aluminum tantalum carbide (Al₂TaC₂) (C2/m), Immm order / HSE12s (remark: doubtful: it includes the strain energy of another functional's geometry) / total-energy difference E − E(ordered C2/c): 34.32 meV per atom
Pb₃S₂Te (C2/m), C2/m order / HSE06 / total-energy difference E − E(ordered C2/c): -8.553 meV per atom